| crystal | space group | theory | result |
|---|---|---|---|
| CaFe2O6S2Sr4 | No. 115 | r2SCAN | compression modulus 86 GPa |
| DyH3 | P-3c1 | r2SCAN | absorption cross section per particle volume (C_abs/V) for a small sphere immersed in water, 400 to 700 nm 3.8 μm²/μm³; absorption cross section per particle volume (C_abs/V) for a small sphere immersed in water, 700 to 1350 nm 0.01 μm²/μm³ |
| As2CaIn2O7 | No. 155 | r2SCAN | energy offset between the first and second valence bands 0.17 eV |
| Cl3F2Pu2 | No. 12 | r²SCAN+U | saturation magnetisation μ_0M_s 0.78 T |